| Compound | Space group | Case | Method | Remark | A_iso(⁶⁹Ga) [MHz] | Anisotropic part (A∥ − a_iso)/2 of the ⁶⁹Ga hyperfine interaction [MHz] |
|---|---|---|---|---|---|---|
| wurtzite GaN | P63mc | F on N's site next to Fe on Ga's site, charge +1, spin 2, about Cs symmetry, nucleus: Ga with 4 N at 1.91 to 1.96 Å, 3.22 Å from the atom with the most spin, mean of 2 alike | DD-PBE0 on HSE06 geometries | the isotropic part lacks core polarization | 16.3 | 1.16 |